Computed values

## Sr$_{3}$InP$_{3}$ (Pnma), (001)-oriented surface, Sr termination above Sr and P
r2SCAN+rVV10 results
energy separation of unfilled surface states below the conduction-band bottom: 0.29 eV
mean in-plane tensile surface stress: -0.4 N/m

## Zn$_{4}$B$_{6}$O$_{13}$ (I-43m), substitutional chlorine on the oxygen site, 2a site (0, 0, 0), most favorable growth conditions for the defect
r2SCAN with HSE06 band edges results
remark: further charges may be stable
defect formation energy at the valence band maximum (q = +1): -1.98 eV
defect formation energy at the valence band maximum (q = -1): 7.98 eV

## InGaZnO$_{4}$ (P2/m), lithium–vacancy complex (Li$_\text{Zn}$–V$_\text{Ga}$), ordered alloy phase
HSE06 results
remark: the host may rearrange around Li_Zn–v_Ga(+1); Li_Zn–v_Ga(0) can rearrange into a lower defect; Li_Zn–v_Ga can rearrange into a lower defect
donor level (+/0) above E$_{v}$: 0.86 eV
donor level (+/0) below E$_{c}$: 2.13 eV

## Al$_{6}$Ge$_{5}$ (R-3c), aluminum vacancy
r2SCAN with HSE06 band edges results
acceptor level (0/-) above E$_{v}$: 0.00 eV
acceptor level (0/-) below E$_{c}$: 0.82 eV

## chalcopyrite AgGaTe$_{2}$, substitutional nitrogen on the tellurium site, Δμ at the growth limit of lowest defect ΔH$_{f}$
r2SCAN+rVV10 with HSE06 band edges results
formation energy ΔE$_{f}$ with the Fermi level at the center of the bandgap: 2.32 eV

## RhSb2 (P21/c), Ge on Sb's site, site 4e at 0.16 0.14 0.83, in the growth that favours it most
r2SCAN with HSE06 band edges results
formation energy ΔE$_{f}$ with the Fermi level at the center of the bandgap: 0.39 eV

## AgCoS$_{2}$ (R-3m), (10-14)-oriented surface, S termination above AgCo
r²SCAN results
theoretical energy gap at the surface: 0.10 eV

## PbTiO$_{3}$ (C2/c), substitutional fluorine on the oxygen site, 8f site at (0.14, 0.22, 0.85), most favorable growth conditions for the defect
r2SCAN with HSE06 band edges results
remark: further charges may be stable
defect formation energy at the valence band maximum (q = +1): -2.14 eV
defect formation energy at the valence band maximum (q = 0): 0.98 eV
defect formation energy at the valence band maximum (q = -1): 5.00 eV

## tetragonal ZrO$_{2}$, (101)-oriented surface, O termination above O and 2 Zr, from the bulk band edges
HSE06 results
ionization potential: 8.2 eV

## monoclinic HfO2 (P21/c), In on Hf's site next to interstitial Cu
HSE06 results
remark: shallow levels aren't counted
maximum stable charge: 2 e

## Be$_{2}$PN$_{3}$ (Cmc2$_{1}$), substitutional magnesium on the beryllium site
r2SCAN with HSE06 band edges results
remark: further charges may be stable
donor level (+/0) above E$_{v}$: 0.34 eV
donor level (+/0) below E$_{c}$: 5.99 eV

## La$_{4}$CoSnBi (Cmcm), (010)-oriented surface, La termination above La and SnBi
r²SCAN results
La surface-atom displacement along the outward normal, referenced to the slab center: -0.17 Å